compound, case, method, remark, result
α-cristobalite SiO2(101) with a single-silanol density of 4.9 nm⁻², "band of the O-H stretch of hydrogen-bonded OH bonded to Al and Si (one mode per cell) at the reacting site after the step O-SiMe3* + AlMe3 → O-AlMe2* + SiMe4 (earlier: SiMe3(NMe2) binds at O-H and loses NMe2 as HNMe2), cell covering 1.6 square nanometres", r2SCAN+rVV10, the product may have lower forms, mean length of the stretching bonds 0.978 Å; Cartesian force constant between the bond's two atoms (along the bond) 42.8 eV/Å²; hydrogen-bond length from H to O 2.15 Å
otherwise H-passivated (110) surface of Si, "band of the Ge-P stretch of PH2 bonded to Ge (one mode per cell) at the reacting site after the step PH3(g) → PH2* + H* (at two bonded surface atoms (bare Ge and bare Ge)), cell covering 1.3 square nanometres", rev-vdW-DF2, the product may have lower forms, mean length of the stretching bonds 2.367 Å
amorphous InGaZnO4 with 6.9 OH per nm², "band of the Si-O stretch of OH bonded to Si (mixed with the bend of OH bonded to Ga and In; bend of OH bonded to two Zn; one mode per cell) at the reacting site after the step O-SiH3* + H2O → O-SiH2(OH)* + H2 (earlier: SiH3(NiPr2) binds at O-H and loses NiPr2 as HNiPr2), 1.2 nm² cell", GGA-PBEsol, "one small patch, and a learned potential made the glass; the product may have lower forms", mean length of the stretching bonds 1.639 Å
β-Si3N4(0001) with 6.0 NH2/nm² and 6.0 NH/nm², "band of the Si-N stretch of NH2 bonded to Si (2 modes per cell) at the reacting site after the step N-H* + Si(nPr)(OMe)3 → N-Si(nPr)(OMe)2* + MeOH, cell covering 1.5 square nanometres", r2SCAN+rVV10, the product may have lower forms, mean length of the stretching bonds 1.725 Å; Cartesian force constant between the bond's two atoms (along the bond) 20.3 eV/Å²
bare Ir(111), "band of the C-H stretch of CH3 bonded to N (the highest in wavenumber of 3 such; 2 modes per cell) at the reacting site before the step NMe2* + H* → HNMe2 (earlier: HNMe2 dissociates at a bond to H), 1.0 nm² cell", GGA-PBEsol, -, mean length of the stretching bonds 1.107 Å
bare W(110), "band of the antisymmetric W-O stretch of O bonded to Mo and three W (one mode per cell) at the reacting site after the step MoO2Cl* → MoO2* + Cl* (earlier: MoO2Cl2 dissociates at its bond to Cl), 1.1 nm² cell", r2SCAN+rVV10, "other bonds also changed, which the equation doesn't show; the product may have lower forms", mean length of the stretching bonds 2.162 Å; Cartesian force constant between the bond's two atoms (along the bond) 5.3 eV/Å²
OH-terminated monoclinic HfO2(001) (7.6 bridging OH nm⁻²), "band of the antisymmetric Hf-O stretch of O bonded to three Hf (mixed with the antisymmetric Hf-O stretch of O bonded to two Hf; the highest in wavenumber of 3 such; one mode per cell) at the reacting site after the step O-H* + (O)2HfCl2* → (O)3HfCl* + HCl (earlier: HfCl4 binds at O-H and loses Cl as HCl, then the grafted group loses Cl as HCl to another O-H; one surface proton had also moved), cell covering 1.1 square nanometres", r2SCAN+rVV10, the product may have lower forms, mean length of the stretching bonds 2.059 Å; Cartesian force constant between the bond's two atoms (along the bond) 9.4 eV/Å²; share of the named motion in the band 54 %
bare Ru(0001), "band of the C-H stretch of CH3 bonded to C (the lower in wavenumber of 2 such; 2 modes per cell) at the reacting site after the step SiH3(NiPr2) → SiH3* + NiPr2*, 1.0 nm² cell", r2SCAN+rVV10, the product may have lower forms, mean length of the stretching bonds 1.105 Å; Cartesian force constant between the bond's two atoms (along the bond) 26.2 eV/Å²